Calculated properties

A (10-10) slab of NaMo3Se3 in P63/m was studied in r²SCAN+rVV10, where its work function φ equals 3.7 eV. A (130) slab of orthorhombic tungsten monoboride was studied in r2SCAN meta-GGA, where its work function φ equals 4.8 eV. Within r2SCAN meta-GGA, a (0001) slab of RbY2Sc2Hf2B10O2 in P-6m2 is found to have a work function φ of 2.6 eV. Within r2SCAN meta-GGA, a (010) slab of Hf3Pt3GaSn2 in Imm2 is found to have a work function φ of 4.5 eV. Within r2SCAN meta-GGA, a (321) slab of SrNi2P4 in I4/mmm (non-spin-polarized) is found to have a work function φ of 3.9 eV. A (21-30) slab of Mn2Ni3Si in P63/mmc was studied in r2SCAN meta-GGA, where its work function φ equals 4.2 eV. Within r2SCAN meta-GGA, the (103) surface of CaNi2Si2 in I4/mmm (no spin) is found to have a work function φ of 3.8 eV. The (111) surface of Sc2Fe2RuAl in Cmcm was studied in r2SCAN meta-GGA, where its work function φ equals 3.3 eV. Within r2SCAN meta-GGA, a (10-12) slab of GaZr4N3 in P63/mmc is found to have a work function φ of 3.0 eV. The (10-11) surface of RhGaAl2 in P63/mmc was studied in r2SCAN meta-GGA, where its work function φ equals 4.2 eV. Within r2SCAN meta-GGA, a (001) slab of Na3Li4SrAg2Mg2Te8 in C2/m is found to have a work function φ of 4.8 eV. Within r2SCAN meta-GGA, a (11-20) slab of HfCu2 in P6/mmm is found to have a work function φ of 4.4 eV. The (110) surface of TaNiRh in I4mm (no spin) was studied in r2SCAN meta-GGA, where its work function φ equals 4.7 eV. The (211) surface of LaReBeB3 in Pbam was studied in r2SCAN meta-GGA, where its work function φ equals 3.5 eV. Within r2SCAN meta-GGA, a (001) slab of Pd5SnTe2 in I4/mmm is found to have a work function φ of 4.7 eV. A (201) slab of Sc3CoSb2 in Pnma was studied in r2SCAN meta-GGA, where its work function φ equals 3.8 eV. The (10-12) surface of CsSc2ThTe2 in P-3m1 was studied in r2SCAN meta-GGA, where its work function φ equals 2.4 eV. A (212) slab of VIr4Be3 in Pmmn was studied in r2SCAN meta-GGA, where its work function φ equals 5.2 eV. A (121) slab of TiFeSi2 in Pbam was studied in r2SCAN meta-GGA, where its work function φ equals 4.5 eV. Within r2SCAN meta-GGA, a (111) slab of IrPdGa2 in Fm-3m is found to have a work function φ of 4.5 eV. Within r2SCAN meta-GGA, a (001) slab of Mg3Zr4N7 in I4/mmm is found to have a work function φ of 2.6 eV. Within r²SCAN+rVV10, a (111) slab of LaCuBi2 in P4/nmm is found to have a work function φ of 3.9 eV. A (012) slab of NiPt3Si in Pmma was studied in r2SCAN meta-GGA, where its work function φ equals 5.3 eV. A (100) slab of Nb4SiSeS3 in I4/mcm was studied in r2SCAN meta-GGA, where its work function φ equals 5.5 eV. A (110) slab of CaScHf2N4 in Imma was studied in r2SCAN meta-GGA, where its work function φ equals 1.8 eV. Within r2SCAN meta-GGA, a (0001) slab of BaZr2N3 in P-3m1 is found to have a work function φ of 2.8 eV. A (001) slab of Er2RhSi3 in Fddd was studied in r²SCAN+rVV10, where its work function φ equals 2.5 eV. Within r2SCAN meta-GGA, the (211) surface of ScTiPd2 in Fm-3m is found to have a work function φ of 3.5 eV. Within r²SCAN+rVV10, the (310) surface of LiHf2S4 in Fd-3m is found to have a work function φ of 4.2 eV. Within r2SCAN meta-GGA, a (001) slab of MgNiW4N8 in P2/m is found to have a work function φ of 2.7 eV. A (102) slab of ZrNiSi2 in P4/nmm was studied in r2SCAN meta-GGA, where its work function φ equals 4.4 eV. A (001) slab of Ta3Ru2Hg2 in I4/mmm was studied in r2SCAN meta-GGA, where its work function φ equals 4.1 eV.